Relaxed structures from a DFT study of Bi on B's site in BAs (F-43m)

They can include metastable forms and reference structures, such as a clean host or a free molecule. Learned potentials proposed many of the starting structures, and made any amorphous part.

A periodic cell (As128B127Bi, charge +2), relaxed in HSEsol:
256
Lattice="-9.4922 9.4922 9.4922 9.4922 -9.4922 9.4922 9.4922 9.4922 -9.4922" pbc="T T T"
As 8.051 8.052 -8.052
B 9.502 7.046 -7.046
B 7.045 9.503 -7.046
As 8.297 5.877 -5.876
As 5.876 8.298 -5.877
B 4.744 4.745 -4.745
B 9.498 4.715 -4.714
B 7.112 7.113 -4.729
B 4.714 9.499 -4.714
As 3.559 3.56 -3.559
As 13.039 3.565 -3.565
As 10.676 5.93 -3.552
As 5.929 10.677 -3.552
As 3.564 13.04 -3.565
As 8.305 3.543 -3.543
As 5.926 5.927 -3.548
As 3.542 8.306 -3.543
As 8.301 8.302 -3.549
B 4.753 2.378 -2.378
B 9.492 2.364 -2.364
B 14.22 2.379 -2.379
B 7.122 4.744 -2.37
B 11.861 4.748 -2.368
B 2.377 4.754 -2.378
B 4.743 7.123 -2.37
B 9.492 7.118 -2.368
B 2.363 9.494 -2.364
B 7.117 9.493 -2.369
B 4.747 11.862 -2.369
B 2.378 14.221 -2.379
As 3.581 1.186 -1.185
As 8.307 1.183 -1.183
As 13.04 1.19 -1.189
As 1.184 3.582 -1.185
As 5.939 3.562 -1.185
As 10.675 3.559 -1.185
As 3.561 5.94 -1.185
As 8.306 5.933 -1.184
As 1.182 8.308 -1.183
As 5.932 8.307 -1.184
As 3.558 10.676 -1.185
As 1.188 13.041 -1.189
Bi -0.001 0 0
B 4.761 0 0
B 9.491 0 0
B 14.221 0 0
B 2.445 2.446 -0.01
B 7.122 2.374 0
B 11.86 2.374 0.001
B 9.491 4.746 0
B -0.001 4.762 0
B 4.776 4.778 -0.007
B 2.373 7.123 0
B 7.127 7.128 -0.001
B -0.001 9.492 0
B 4.745 9.492 0
B 2.373 11.861 0.001
B -0.001 14.222 0
As 3.581 -1.186 1.186
As 8.307 -1.183 1.183
As 13.04 -1.19 1.19
As 5.942 1.19 1.19
As 10.675 1.183 1.183
As 15.401 1.186 1.186
As -1.187 3.582 1.186
As 3.614 3.615 1.194
As 8.307 3.559 1.185
As 13.043 3.562 1.185
As 1.188 5.943 1.19
As 5.948 5.949 1.186
As 10.676 5.933 1.185
As -1.184 8.308 1.183
As 3.558 8.308 1.185
As 8.308 8.309 1.185
As 1.182 10.676 1.183
As 5.932 10.677 1.184
As -1.191 13.041 1.19
As 3.561 13.044 1.185
As 1.184 15.403 1.186
As 1.439 1.44 1.44
B 4.753 -2.378 2.379
B 9.492 -2.364 2.365
B 14.22 -2.379 2.379
B 2.445 -0.011 2.446
B 7.122 -0.001 2.374
B 11.86 0.001 2.374
B -0.012 2.446 2.446
B 4.762 2.379 2.379
B 9.49 2.364 2.365
B 14.229 2.378 2.379
B 7.121 4.748 2.369
B 11.86 4.744 2.37
B -2.379 4.754 2.379
B 2.378 4.763 2.379
B -0.002 7.123 2.374
B 4.747 7.122 2.369
B 9.49 7.118 2.369
B -2.366 9.494 2.365
B 2.363 9.491 2.365
B 7.117 9.492 2.369
B -0.001 11.861 2.374
B 4.743 11.861 2.37
B -2.38 14.221 2.379
B 2.377 14.23 2.379
As 8.305 -3.543 3.543
As 10.677 3.543 3.543
As -3.544 8.306 3.543
As 3.542 10.678 3.543
As 3.559 -3.56 3.56
As 13.039 -3.566 3.566
As 1.184 -1.186 3.582
As 5.939 -1.185 3.563
As 10.675 -1.185 3.559
As -1.187 1.185 3.582
As 3.614 1.194 3.616
As 8.307 1.185 3.56
As 13.043 1.185 3.562
As -3.561 3.56 3.56
As 1.193 3.615 3.616
As 5.943 3.565 3.566
As -1.186 5.94 3.563
As 3.564 5.944 3.566
As 8.306 5.93 3.552
As 1.184 8.308 3.56
As 5.929 8.307 3.552
As -1.186 10.676 3.56
As -3.567 13.04 3.566
As 1.184 13.044 3.563
B 4.744 -4.745 4.746
B 9.498 -4.715 4.715
B 7.122 -2.37 4.744
B 11.861 -2.369 4.748
B 9.491 0 4.746
B 7.121 2.369 4.748
B 11.86 2.37 4.744
B -4.747 4.745 4.746
B 4.746 4.747 4.747
B 9.484 4.715 4.715
B -2.371 7.123 4.745
B 2.368 7.122 4.748
B 7.113 7.114 4.739
B -4.716 9.499 4.715
B -0.001 9.492 4.746
B 4.713 9.485 4.715
B -2.37 11.862 4.748
B 2.369 11.861 4.745
B 2.377 -2.378 4.754
B -0.001 0 4.763
B 4.776 -0.007 4.778
B -2.379 2.378 4.754
B 2.378 2.379 4.764
B -0.008 4.777 4.778
As 8.297 -5.877 5.877
As 10.676 -3.552 5.93
As 5.926 -3.548 5.927
As 3.561 -1.185 5.941
As 8.306 -1.184 5.933
As 1.188 1.189 5.943
As 5.948 1.186 5.95
As 10.676 1.184 5.933
As -1.186 3.562 5.941
As 3.564 3.565 5.944
As 8.306 3.552 5.93
As -3.549 5.927 5.927
As 1.185 5.949 5.95
As 5.931 5.932 5.933
As 10.685 5.877 5.877
As -5.878 8.298 5.877
As -1.185 8.307 5.933
As 3.551 8.307 5.93
As 8.305 8.307 5.911
As -3.553 10.677 5.93
As 1.183 10.677 5.933
As 5.876 10.686 5.877
B 9.502 -7.046 7.047
B 9.48 7.046 7.047
B -7.048 9.503 7.047
B 7.045 9.481 7.047
B 7.112 -4.729 7.114
B 4.743 -2.37 7.124
B 9.492 -2.369 7.119
B 2.373 -0.001 7.124
B 7.127 -0.001 7.128
B -0.002 2.374 7.124
B 4.747 2.369 7.123
B 9.49 2.369 7.119
B -2.371 4.744 7.124
B 2.368 4.748 7.122
B 7.113 4.738 7.114
B -4.73 7.113 7.114
B -0.003 7.128 7.128
B 4.737 7.114 7.114
B -2.37 9.493 7.119
B 2.368 9.492 7.119
As 8.051 -8.053 8.053
As -8.054 8.053 8.053
As 5.876 -5.877 8.298
As 3.542 -3.543 8.307
As 8.301 -3.549 8.303
As 1.182 -1.183 8.308
As 5.932 -1.184 8.307
As -1.184 1.183 8.308
As 3.558 1.185 8.308
As 8.308 1.184 8.309
As -3.544 3.543 8.307
As 1.184 3.559 8.308
As 5.929 3.552 8.308
As -5.878 5.877 8.298
As -1.185 5.933 8.307
As 3.551 5.93 8.308
As 8.305 5.91 8.307
As -3.55 8.303 8.303
As 1.183 8.309 8.309
As 5.909 8.307 8.307
B 7.045 -7.046 9.503
B 4.714 -4.715 9.5
B 2.363 -2.364 9.494
B 7.117 -2.369 9.493
B -0.001 0 9.493
B 4.745 0 9.493
B -2.366 2.364 9.494
B 2.363 2.364 9.491
B 7.117 2.369 9.492
B -4.716 4.715 9.5
B -0.001 4.746 9.493
B 4.713 4.715 9.485
B -7.048 7.046 9.503
B 7.045 7.046 9.482
B -2.37 7.118 9.493
B 2.368 7.118 9.492
As 5.929 -3.552 10.678
As 3.558 -1.185 10.677
As 1.182 1.183 10.677
As 5.932 1.184 10.678
As 3.542 3.543 10.678
As -1.186 3.559 10.677
As -3.553 5.93 10.678
As 1.183 5.933 10.678
As 5.876 5.877 10.687
B 4.747 -2.369 11.863
B 2.373 0.001 11.861
B -0.001 2.374 11.861
B 4.743 2.37 11.861
B -2.37 4.748 11.863
B 2.369 4.744 11.861
As 3.564 -3.565 13.041
As 1.188 -1.19 13.042
As -1.191 1.19 13.042
As 3.561 1.185 13.045
As -3.567 3.565 13.041
As 1.184 3.562 13.044
B 2.378 -2.379 14.221
B -0.001 0 14.222
B -2.38 2.379 14.221
B 2.377 2.378 14.231
As 1.184 1.186 15.403

A periodic cell (As128B127Bi, charge +1, net moment 1 μB), relaxed in HSEsol:
256
Lattice="-9.4922 9.4922 9.4922 9.4922 -9.4922 9.4922 9.4922 9.4922 -9.4922" pbc="T T T"
As 8.028 8.03 -8.029
B 9.497 7.045 -7.045
B 7.044 9.498 -7.045
As 8.3 5.876 -5.876
As 5.875 8.302 -5.876
B 4.744 4.745 -4.744
B 9.496 4.712 -4.711
B 7.112 7.113 -4.73
B 4.711 9.497 -4.711
As 3.558 3.559 -3.558
As 13.04 3.565 -3.565
As 10.676 5.93 -3.553
As 8.302 8.303 -3.552
As 5.929 10.677 -3.552
As 3.564 13.041 -3.564
As 8.306 3.541 -3.541
As 5.926 5.927 -3.548
As 3.54 8.307 -3.541
B 4.751 2.376 -2.376
B 9.492 2.363 -2.363
B 14.221 2.379 -2.379
B 7.122 4.743 -2.369
B 11.861 4.749 -2.369
B 2.375 4.753 -2.376
B 4.742 7.123 -2.369
B 9.491 7.119 -2.37
B 2.362 9.493 -2.362
B 7.118 9.493 -2.37
B 4.748 11.862 -2.369
B 2.378 14.222 -2.379
As 3.573 1.187 -1.186
As 8.306 1.182 -1.182
As 13.043 1.189 -1.189
As 1.185 3.575 -1.186
As 5.938 3.563 -1.184
As 10.676 3.559 -1.185
As 3.561 5.939 -1.184
As 8.306 5.933 -1.184
As 1.181 8.307 -1.182
As 5.932 8.307 -1.184
As 3.558 10.677 -1.185
As 1.188 13.044 -1.189
Bi 0 0.002 0
B 4.756 0 0
B 9.491 0 0
B 14.226 0 0
B 2.446 2.448 -0.006
B 7.121 2.373 0
B 11.861 2.373 0.001
B 9.491 4.746 0
B -0.001 4.758 0
B 4.78 4.781 -0.004
B 2.372 7.122 0
B 7.128 7.129 -0.001
B -0.001 9.492 0
B 4.745 9.492 0
B 2.372 11.862 0.001
B -0.001 14.227 0
As 3.574 -1.187 1.187
As 8.306 -1.182 1.183
As 13.043 -1.189 1.189
As 5.939 1.189 1.189
As 10.676 1.182 1.183
As 15.408 1.187 1.187
As -1.188 3.575 1.187
As 3.615 3.616 1.191
As 8.306 3.559 1.185
As 13.044 3.563 1.185
As 1.188 5.94 1.189
As 10.676 5.933 1.185
As 5.95 5.951 1.186
As -1.184 8.307 1.183
As 3.558 8.307 1.185
As 8.309 8.31 1.185
As 1.181 10.677 1.183
As 5.932 10.677 1.185
As -1.19 13.044 1.189
As 3.561 13.045 1.185
As 1.186 15.41 1.187
As 1.464 1.465 1.466
B 4.751 -2.376 2.377
B 9.492 -2.363 2.363
B 14.221 -2.379 2.379
B 2.446 -0.006 2.448
B 7.121 0 2.374
B 11.861 0 2.374
B -0.008 2.448 2.448
B 4.761 2.379 2.38
B 9.49 2.363 2.363
B 14.231 2.376 2.377
B 7.122 4.749 2.37
B 11.86 4.743 2.37
B -2.378 4.753 2.377
B 2.378 4.762 2.38
B -0.002 7.122 2.374
B 4.748 7.123 2.37
B 9.491 7.119 2.37
B -2.364 9.493 2.363
B 2.362 9.491 2.363
B 7.118 9.492 2.37
B -0.001 11.862 2.374
B 4.742 11.862 2.37
B -2.38 14.222 2.379
B 2.375 14.232 2.377
As 8.306 -3.541 3.541
As 10.677 3.541 3.542
As -3.542 8.307 3.542
As 3.54 10.678 3.541
As 3.558 -3.559 3.559
As 13.04 -3.565 3.565
As 1.185 -1.187 3.575
As 5.938 -1.185 3.563
As 10.676 -1.185 3.559
As -1.188 1.187 3.575
As 3.615 1.191 3.617
As 8.306 1.185 3.559
As 13.044 1.185 3.563
As -3.56 3.559 3.559
As 1.189 3.616 3.617
As 5.942 3.565 3.565
As -1.186 5.939 3.563
As 3.564 5.943 3.565
As 8.306 5.93 3.553
As 1.184 8.307 3.559
As 5.928 8.308 3.553
As -1.186 10.677 3.559
As -3.566 13.041 3.565
As 1.184 13.045 3.563
B 4.744 -4.745 4.745
B 9.496 -4.711 4.712
B 7.122 -2.37 4.744
B 11.861 -2.369 4.749
B 9.491 0 4.746
B 7.122 2.369 4.749
B 11.86 2.37 4.744
B -4.746 4.745 4.745
B 4.746 4.747 4.748
B 9.486 4.712 4.712
B -2.371 7.123 4.744
B 2.368 7.123 4.749
B 7.115 7.116 4.74
B -4.713 9.497 4.712
B -0.001 9.492 4.746
B 4.71 9.487 4.712
B -2.371 11.862 4.749
B 2.368 11.862 4.744
B 2.375 -2.376 4.753
B -0.001 0 4.758
B 4.78 -0.005 4.781
B -2.378 2.376 4.753
B 2.378 2.379 4.763
B -0.006 4.781 4.781
As 8.3 -5.876 5.876
As 10.676 -3.553 5.93
As 5.926 -3.549 5.928
As 3.561 -1.185 5.94
As 8.306 -1.185 5.934
As 1.188 1.189 5.94
As 10.676 1.185 5.934
As -1.186 3.562 5.94
As 3.564 3.565 5.944
As 8.306 3.553 5.93
As -3.55 5.927 5.928
As 5.932 5.933 5.934
As 10.682 5.876 5.877
As -5.878 8.302 5.877
As -1.186 8.307 5.934
As 3.552 8.307 5.93
As 8.304 8.305 5.918
As -3.554 10.677 5.93
As 1.184 10.677 5.934
As 5.875 10.683 5.876
As 5.95 1.185 5.952
As 1.184 5.951 5.952
B 9.497 -7.045 7.045
B 9.485 7.045 7.045
B -7.046 9.498 7.045
B 7.043 9.486 7.045
B 7.112 -4.73 7.113
B 4.742 -2.37 7.123
B 9.491 -2.37 7.119
B 2.372 0 7.123
B 7.128 -0.001 7.13
B -0.001 2.373 7.123
B 4.748 2.369 7.123
B 9.491 2.37 7.119
B -2.371 4.743 7.123
B 2.368 4.749 7.123
B 7.115 4.739 7.116
B -4.731 7.113 7.113
B -0.002 7.129 7.13
B 4.738 7.116 7.116
B -2.371 9.493 7.119
B 2.369 9.492 7.119
As 8.026 -8.028 8.028
As -8.03 8.029 8.029
As 5.875 -5.876 8.302
As 8.302 -3.552 8.304
As 3.54 -3.541 8.307
As 1.181 -1.182 8.308
As 5.932 -1.185 8.308
As -1.184 1.182 8.308
As 3.558 1.185 8.308
As 8.309 1.185 8.31
As -3.542 3.541 8.307
As 1.184 3.559 8.308
As 5.928 3.553 8.308
As -5.877 5.876 8.302
As -1.186 5.933 8.308
As 3.552 5.93 8.308
As 8.304 5.917 8.306
As -3.553 8.303 8.304
As 1.184 8.31 8.31
As 5.916 8.305 8.306
B 7.043 -7.045 9.499
B 4.71 -4.711 9.497
B 2.362 -2.363 9.494
B 7.118 -2.37 9.493
B -0.001 0 9.493
B 4.745 0 9.493
B -2.364 2.363 9.494
B 2.362 2.363 9.492
B 7.118 2.37 9.492
B -4.713 4.712 9.497
B -0.001 4.746 9.493
B 4.711 4.712 9.488
B -7.046 7.045 9.499
B 7.044 7.045 9.486
B -2.371 7.119 9.493
B 2.369 7.119 9.492
As 5.928 -3.553 10.677
As 3.558 -1.185 10.677
As 1.181 1.182 10.677
As 5.932 1.185 10.678
As 3.54 3.541 10.678
As -1.186 3.559 10.677
As -3.554 5.93 10.677
As 1.184 5.933 10.677
As 5.875 5.876 10.683
B 4.748 -2.369 11.862
B 2.372 0 11.863
B -0.001 2.373 11.863
B 4.742 2.37 11.862
B -2.371 4.749 11.862
B 2.368 4.743 11.862
As 3.564 -3.565 13.042
As 1.188 -1.189 13.045
As -1.19 1.189 13.045
As 3.561 1.185 13.046
As -3.566 3.565 13.041
As 1.184 3.563 13.045
B 2.378 -2.379 14.223
B -0.001 0 14.227
B -2.38 2.379 14.223
B 2.375 2.376 14.232
As 1.185 1.187 15.41

A periodic cell (As128B127Bi), relaxed in HSEsol:
256
Lattice="-9.4922 9.4922 9.4922 9.4922 -9.4922 9.4922 9.4922 9.4922 -9.4922" pbc="T T T"
As 10.675 8.304 -5.929
As 8.303 10.676 -5.929
B 9.493 4.718 -4.719
B 14.234 4.748 -4.749
B 7.112 7.113 -4.734
B 11.864 7.118 -4.743
B 7.117 11.865 -4.743
As 3.556 3.557 -3.557
As 5.927 5.928 -3.552
As 10.677 5.931 -3.555
As 8.304 8.305 -3.557
As 5.929 10.678 -3.555
As 8.306 3.544 -3.546
B 4.748 2.373 -2.373
B 9.491 2.364 -2.365
B 2.372 4.749 -2.374
B 7.122 4.743 -2.372
B 11.86 4.748 -2.371
B 4.741 7.123 -2.372
B 9.492 7.119 -2.372
B 7.118 9.493 -2.372
B 4.746 11.862 -2.371
As 8.305 1.184 -1.183
As 13.045 1.188 -1.189
As 5.938 3.565 -1.185
As 10.676 3.558 -1.186
As 15.376 3.604 -1.192
As 3.564 5.939 -1.185
As 8.307 5.934 -1.187
As 13.035 5.946 -1.184
As 1.182 8.306 -1.183
As 5.933 8.308 -1.187
As 3.557 10.677 -1.186
As 1.187 13.046 -1.189
As 5.945 13.036 -1.184
As 3.603 15.377 -1.192
B 4.749 0.001 0.001
B 9.49 0.003 0.003
B 7.119 2.373 -0.001
B 11.862 2.372 0
B 16.545 2.43 -0.009
B 2.459 2.46 -0.015
B 9.491 4.746 -0.001
B 0 4.751 0.001
B 4.8 4.801 -0.007
B 14.209 4.773 0.003
B 2.372 7.121 -0.001
B 7.136 7.137 -0.001
B 11.855 7.127 0
B 0.001 9.491 0.003
B 4.745 9.492 -0.001
B 2.371 11.863 0
B 7.126 11.856 0
B 4.772 14.21 0.003
B 2.429 16.546 -0.009
Bi 0.151 0.152 0.152
As 8.305 -1.183 1.184
As 13.045 -1.189 1.189
As 5.937 1.19 1.19
As 10.676 1.183 1.184
As 15.415 1.183 1.183
As 3.634 3.635 1.184
As 8.305 3.559 1.184
As 13.047 3.56 1.184
As 1.188 5.938 1.19
As 10.677 5.932 1.185
As 5.961 5.962 1.185
As -1.184 8.306 1.184
As 3.557 8.307 1.184
As 8.313 8.314 1.184
As 1.182 10.677 1.184
As 5.931 10.678 1.185
As -1.191 13.046 1.189
As 3.559 13.048 1.184
As 1.182 15.416 1.183
As 1.685 1.686 1.687
B 4.748 -2.374 2.373
B 9.491 -2.365 2.364
B 7.119 -0.001 2.374
B 11.862 0 2.373
B 16.545 -0.009 2.43
B 4.767 2.382 2.382
B 9.49 2.363 2.364
B 14.234 2.373 2.373
B -2.375 4.749 2.373
B 11.862 4.741 2.368
B 2.381 4.769 2.382
B 7.125 4.751 2.369
B -0.003 7.121 2.374
B 4.75 7.126 2.369
B 9.492 7.12 2.37
B 2.362 9.491 2.364
B 7.119 9.494 2.37
B -0.002 11.863 2.373
B 4.74 11.863 2.368
B 2.371 14.235 2.373
B -0.011 16.546 2.43
B 2.459 -0.015 2.461
B -0.016 2.46 2.461
As 8.306 -3.546 3.545
As 10.676 3.541 3.541
As 13.054 5.926 3.55
As 3.54 10.678 3.541
As 5.925 13.055 3.55
As 3.556 -3.557 3.557
As 5.938 -1.186 3.565
As 10.676 -1.186 3.559
As 15.376 -1.192 3.604
As 3.634 1.183 3.636
As 8.305 1.184 3.559
As 13.047 1.184 3.56
As -3.558 3.557 3.557
As 1.182 3.635 3.636
As 5.947 3.565 3.565
As -1.187 5.939 3.565
As 3.564 5.948 3.565
As 8.308 5.929 3.552
As 1.183 8.307 3.559
As 5.928 8.309 3.552
As 10.679 8.303 3.554
As -1.187 10.677 3.559
As 8.302 10.68 3.554
As 1.183 13.048 3.561
As -1.193 15.377 3.605
B 9.493 -4.719 4.718
B 14.234 -4.749 4.748
B 7.122 -2.373 4.743
B 11.86 -2.371 4.748
B 9.491 -0.001 4.746
B 11.862 2.368 4.742
B 4.745 4.746 4.747
B 9.489 4.713 4.713
B 14.239 4.743 4.743
B -2.374 7.123 4.743
B 7.113 7.114 4.736
B 11.868 7.111 4.732
B -0.003 9.492 4.746
B 4.711 9.49 4.713
B 9.488 9.49 4.737
B -2.372 11.862 4.748
B 2.367 11.863 4.742
B 7.11 11.87 4.732
B 0 0.001 4.751
B 4.8 -0.007 4.801
B 14.209 0.002 4.774
B 2.381 2.382 4.769
B 7.125 2.369 4.752
B -0.008 4.801 4.801
B 2.368 7.126 4.752
As 5.927 -3.552 5.928
As 10.677 -3.556 5.931
As 3.564 -1.186 5.94
As 8.307 -1.187 5.935
As 13.035 -1.185 5.946
As 1.188 1.19 5.938
As 10.677 1.184 5.933
As 13.054 3.549 5.926
As -1.187 3.565 5.94
As 3.564 3.565 5.948
As 8.308 3.552 5.93
As -3.553 5.928 5.928
As 5.93 5.931 5.931
As 10.677 5.881 5.881
As -1.188 8.308 5.935
As 3.551 8.309 5.93
As 8.298 8.299 5.915
As -3.557 10.678 5.931
As 1.183 10.678 5.933
As 5.88 10.678 5.881
As 3.548 13.055 5.927
As 5.961 1.185 5.962
As 1.183 5.962 5.962
B 9.475 7.045 7.045
B 7.044 9.477 7.045
B 7.112 -4.735 7.114
B 4.741 -2.373 7.124
B 9.492 -2.373 7.12
B 2.372 -0.001 7.121
B 7.136 -0.001 7.137
B 11.855 0 7.127
B -0.003 2.373 7.121
B 4.75 2.369 7.126
B 9.492 2.369 7.12
B -2.374 4.742 7.124
B 7.113 4.735 7.114
B 11.868 4.731 7.112
B 2.368 4.751 7.126
B -4.736 7.113 7.114
B -0.003 7.137 7.137
B 4.734 7.114 7.114
B -2.374 9.493 7.12
B 2.368 9.494 7.12
B 4.73 11.87 7.112
As 10.882 8.062 8.062
As 8.061 10.883 8.062
As 10.675 -5.93 8.304
As 8.304 -3.558 8.305
As 1.182 -1.183 8.306
As 5.933 -1.187 8.308
As -1.184 1.184 8.306
As 3.557 1.184 8.307
As 8.313 1.184 8.315
As 1.183 3.559 8.307
As 5.928 3.552 8.31
As -1.188 5.934 8.308
As 3.551 5.929 8.31
As 8.298 5.914 8.299
As -3.559 8.305 8.305
As 1.183 8.314 8.315
As 5.913 8.299 8.299
As -5.931 10.676 8.304
B 7.118 -2.373 9.493
B 0.002 0.003 9.491
B 4.745 -0.001 9.493
B 2.362 2.363 9.491
B 7.119 2.369 9.494
B -0.003 4.746 9.493
B 4.711 4.713 9.49
B 9.488 4.736 9.49
B 7.044 7.045 9.477
B -2.374 7.119 9.493
B 2.368 7.12 9.494
B 4.735 9.49 9.49
As 8.303 -5.93 10.676
As 5.929 -3.556 10.678
As 3.557 -1.186 10.678
As 1.182 1.183 10.677
As 5.931 1.184 10.678
As 3.54 3.541 10.678
As -1.187 3.558 10.678
As -3.557 5.931 10.678
As 1.183 5.932 10.678
As 5.88 5.881 10.679
As -5.931 8.304 10.676
As 8.061 8.062 10.884
B 4.746 -2.371 11.862
B 2.371 0 11.863
B 7.126 0 11.857
B -0.001 2.372 11.863
B 4.74 2.368 11.863
B -2.372 4.748 11.862
B 2.367 4.741 11.863
B 7.11 4.731 11.87
B 4.73 7.111 11.87
As 5.945 -1.185 13.037
As 3.559 1.184 13.048
As 1.183 3.56 13.048
As 5.925 3.549 13.056
As 3.548 5.926 13.056
B 4.772 0.002 14.21
B 2.371 2.373 14.236
As 3.603 -1.192 15.378
As 1.182 1.183 15.416
As -1.193 3.604 15.378
B 2.428 -0.009 16.547
B -0.011 2.43 16.547
